| formula | system | theory | remark | thermochemical threshold energy at 0 K [eV] |
|---|---|---|---|---|
| gas-phase dissociative electron attachment e⁻ + Ni(CO)2(NCMe) → Ni(CO)2⁻ + MeCN | NCMe: acetonitrile | PBE0-D3(BJ)//ωB97X-D3(BJ) | not checked against measurements; the double hybrid and the other functionals disagree | 0.38 |